| crystal | space group | theory | K_0 [GPa] |
|---|---|---|---|
| Zr2TaNbGe2 | Immm, No. 71 | DFT-r2SCAN | 154 |
| CeRuAsO | P4/nmm | DFT-r2SCAN | 95 |
| MgHfPtGa | F-43m, No. 216 | DFT-r2SCAN | 132 |
| Ni2Pd3Pt | C2/m | DFT-r2SCAN | 189 |
| Zr6RhSe2 | P-62m, No. 189 | DFT-r2SCAN | 128 |
| Ag3Bi | Pmmn, No. 59 | DFT-r2SCAN | 75 |
| Rb3Ba2NpO6 | C2/m, No. 12 | DFT-r2SCAN | 57 |
| Ba2LaMnSe5 | Cmc21 | r2SCAN+rVV10 | 40 |